First-principles data

Task: estimate the HSE06 hybrid DFT result for Ag on C's site in Si2CN4 [Aea2].
Answer: nearest-neighbour Ag–N distance, charge state -2 2.00 angstrom, magnitude of the Ag displacement from its lattice site for defect charge -2 0.79 angstrom, nearest-neighbour Ag–N distance, charge state -3 2.05 angstrom and magnitude of the Ag displacement from its lattice site for defect charge -3 0.79 angstrom